GGA-PBE predicts that Ba$_2$TiSnO$_6$ (barium titanium tin oxide) (P4mm) (-1% biaxial strain parallel to (001)) has an out-of-plane strain normal to (001) of 0.962 %.
GGA-PBE predicts that tellurium dioxide (P4$_3$2$_1$2) (+0.8% biaxial strain parallel to (001)) has an out-of-plane strain normal to (001) of -0.231 %.